First-principles data

Q: What does PBE+D3(BJ) give for HfTiS4 (P-3m1) (+1.2% uniaxial strain along [0001])?
A: The strain energy per atom is 0.262 meV per atom and the uniaxial stress (tension positive) is 0.545 GPa.

Q: What does MS2 give for ordered Mg0.5Zn0.5Se (P4/mmm) (+6.75% shear, axes [110] and [001])?
A: The strain energy per atom is 12.30 meV per atom and the shear stress τ is 2.961 GPa.